Simulation summary

| formula | symmetry | case | method | remark | result |
|---|---|---|---|---|---|
| indium gallium zinc oxide (InGaZnO4) | P2/m | hafnium–vacancy defect pair (Hf_{In}–V_{O}), cation-ordered cell, In site with 6 O neighbours (mean In–O 2.19 Å), O site with 1 Ga + 3 In neighbours (mean 2.15 Å), total moment 1 μB at q = +2 and 0 μB at q = +1, metastable configuration at q = +1 | HISS | one charge is never the lowest (negative U); the pair isn't bound at some charges; this method missed its lab check | transition level above valence band (+2/+1) 3.24 eV; transition level below conduction band (+2/+1) 0.80 eV |
| amorphous SiO2 with 4.1 OH/nm² | - | reaction O-[C3H9Si]* + Ru(EtCp)2 → O-Ru(EtCp)* + [C3H9Si]EtCp (Ru(EtCp)2 = bis(ethylcyclopentadienyl)ruthenium) at a full inhibitor layer of hexamethyldisilazane (bound by SiMe3(NHSiMe3) + H* → SiC3H9* + SiC3H11N; 2.8 per nm²), A = 1.45 nm² per cell | ωB97M-V//r2SCAN+rVV10 | not checked against measurements; from a constrained structure, not a true saddle; one patch of a glass that a learned potential made; the slab has a lower form | transition-state energy (relative to the separated reactants) 3.57 eV; activation barrier (from the adsorbed state) 4.32 eV |